tetragonal Li2 Na1 S4 Ta1 (I-42m) | r2SCAN | max. k_t² 2.9 % | highest longitudinal piezoelectric stress constant 0.29 C/m² | maximum effective transverse piezoelectric coefficient e31,f 0.50 C/m² | maximum piezoelectric energy-harvesting FOM (e31,f)²/(ε_0ε_r) 3.6 GPa | d_h 0.0 pC/N | max. thickness-shear k² 12.5 %
LuZrCN (P4/mmm) | PBEsol | ρ(300 K) 15.7 μΩ cm